- YNbGe (space group P4/nmm): rev-vdW-DF2 density of states within about 0.2 eV of the Fermi level 1.069 states/eV per atom
- MgGeS2 (space group R-3m): DFT-PBEsol elastic Debye temperature 444.0 K
- ordered In0.25Ga0.75As0.5Sb0.5 (space group R3m): DFT-PBEsol bulk modulus 54 GPa
- PbCdS2 (space group R-3m): DFT-r2SCAN volume 23.3 Å³/atom
- NbIr3 (space group Pm-3m), ε_[110] = +3%, uniaxial: DFT-r2SCAN density of states within about 0.2 eV of the Fermi level 0.365 states/eV per atom, mean Fermi velocity 6.370 10⁵ m/s, energy relative to the unstrained cell 21.35 meV/atom, uniaxial stress, positive in tension 14.70 GPa
- MgPt4AgSb (space group P4/mmm): DFT-HSE06 volume 17.1 Å³/atom
- ordered InP0.25Sb0.75 (space group R3m): HSE12s volume 32.5 Å³/atom
- ordered Ba1.5Sr0.5ZnS3 (space group Cm): PET-OMat-S (machine-learned potential) lowest optical phonon at the zone centre (negative if imaginary) -62.34 cm⁻¹
- PdF4 (space group Fdd2): DFT-HSE06 (remark: doubtful) calculated smallest direct gap 3.086 eV
- ordered Ta0.5Nb0.5As0.5P0.5 (space group Cm): DFT-r2SCAN volume 16.7 Å³/atom
- Sc2PbTiO6 (space group R3): MACE-MPA-0 (machine-learned potential) lowest optical phonon at the zone centre (negative if imaginary) 74.22 cm⁻¹
- ZrAg5Sb (space group P4/mmm): DFT-PBEsol (remark: without LO-TO splitting) highest zone-center phonon frequency 180 cm-1
- Zr4CdAg (space group P4/mmm): DFT-HSE06 volume 22.0 Å³/atom
- RbYTe2 (space group R-3m): PET-OMat-S (machine-learned potential) formation energy -1.41 eV/atom
- TiPt5P (space group P4/mmm): DFT-r2SCAN density of states within about 0.2 eV of the Fermi level 0.575 states/eV per atom
- LiBaBi (space group P4/nmm): AM05 (remark: doubtful: it includes the strain energy of another functional's geometry) formation energy -0.84 eV/atom